| formula | system | functional | remark | EB(Co 2p3/2) − EB(substrate Co 2p3/2) [eV] | Co 2p3/2 core-level shift excluding final-state screening, relative to the same line of the substrate [eV] | screening component of the substrate-referenced cobalt 2p3/2 binding-energy shift [eV] |
|---|---|---|---|---|---|---|
| clean Co(0001) | surface Co atom (bonded to 9 Co, and to F of the adsorbate; level with the adsorbate-free surface's top heavy atom; one of 6 alike) beside the adsorbed product of the step WF5* → WF4* + F* (earlier: WF6 dissociates at its bond to F), coverage 1.19 per nm² | r2SCAN ΔSCF on r2SCAN+rVV10 geometries | its lab check passed, but had no case like this; the product may have lower forms; about the mean of a spin-split line | -0.10 | -0.12 | 0.02 |